First-principles data

crystal, space group, case, method, electron affinity [eV]
molysite (FeCl3), R-3, "(10-14) surface, ending in FeCl2 over Cl, from the bulk band edges", r2SCAN+U+rVV10, 6.29
orthorhombic MgFe2O4(0 0 1), Cmcm, "outermost layer O, subsurface Fe, from the bulk band edges", r2SCAN+U, 4.97
cubic Ba6ZrS8(2 1 0), Fm-3m, "outermost layer Ba2S2 (out of Ba4S2), subsurface S, from the bulk band edges", r2SCAN+rVV10, 2.42
Ca4MgSe5, R-3m, "(10-110) surface, ending in Ca4MgSe5 over Ca4MgSe5, from the bulk band edges", r2SCAN+rVV10, 2.45
BaCuScSe3, Cmcm, "(130) surface, ending in Cu over Ba, from the bulk band edges", hybrid DFT (HSE06), 2.87
AgZn2GaO4, I-42m, "(110) surface, ending in AgGaO2 over O, from the bulk band edges", DFT (r2SCAN), 5.17
perovskite KNiF3(1 0 0), Pm-3m, "outermost layer NiF2, subsurface KF, from the bulk band edges", r2SCAN+U, 2.24
monoclinic Ba3Ce2(CO3)5F2(0 0 1), C2/m, "outermost layer 2 O, subsurface BaC, from the bulk band edges", r2SCAN+U, 1.56
tetragonal ordered In0.5Al0.5Sb(1 0 0), P-4m2, "outermost layer AlSb, subsurface InSb, from the bulk band edges", hybrid DFT (HSE06), 3.77
orthorhombic Cu2HgSiS4(1 2 0), Pmn21, "outermost layer Si, subsurface CuS, from the bulk band edges", hybrid DFT (HSE06), 4.37
monoclinic SrCa2SnTe4(0 0 1), P2/m, "outermost layer a half layer of SrSn, subsurface 2 Te, from the bulk band edges", r2SCAN+rVV10, 1.34
hexagonal KNbS2(10-10), P63/mmc, "outermost layer S, subsurface KNb, from the bulk band edges", DFT (r2SCAN), 2.11
mullite-type Bi2Fe2Ga2O9(1 0 0), -, "outermost layer Bi, subsurface GaO, from the bulk band edges", r2SCAN+U, 2.55
monoclinic Fe(BF4)F(0 0 1), C2/c, "outermost layer a half layer of Fe, subsurface F, from the bulk band edges", r2SCAN+U, 2.84
triclinic NaLiCO3(0 1 1), P1, "outermost layer Na, subsurface Na and O, from the bulk band edges", hybrid DFT (HSE06), -0.78
triclinic K2Mo2O7(1 0 0), P-1, "outermost layer O, subsurface O, from the bulk band edges", hybrid DFT (HSE06), 3.16
hexagonal GdScO3(10-10), P63/mmc, "outermost layer ScO2, subsurface Gd2O2, from the bulk band edges", DFT (r2SCAN), 2.15
triclinic Ba3Si2B6O16(1 2 1), P-1, "outermost layer O, subsurface O and SiB2O5, from the bulk band edges", hybrid DFT (HSE06), 0.24
karrooite (MgTi2O5), Cmcm, "(0 0 1) surface, outermost layer MgO, subsurface O, from the bulk band edges", DFT (r2SCAN), 2.32
tetragonal ordered Mg0.25Hg0.5Cd0.25Te(1 1 0), I-42m, "outermost layer Hg2Te2, subsurface MgCdTe2, from the bulk band edges", hybrid DFT (HSE06), 4.63
monoclinic TiGe2O6(1 1 -1), C2/c, "outermost layer O, subsurface Ge, from the bulk band edges", hybrid DFT (HSE06), 4.29
Na2O2·8H2O, C2/c, "(100) surface, ending in H over O, from the bulk band edges", hybrid DFT (HSE06), -0.10
Ca2ZrO4, Pbam, "(010) surface, ending in O over Ca, from the bulk band edges", hybrid DFT (HSE06), 0.29
monoclinic C10H12Co2N2O10(0 1 0), P21/c, "outermost layer a half layer of H, subsurface a half layer of CN, a half layer of CH, a half layer of CH, H, a half layer of CN, H, C, O, O, a half layer of H and C, from the bulk band edges", r2SCAN+rVV10, 3.48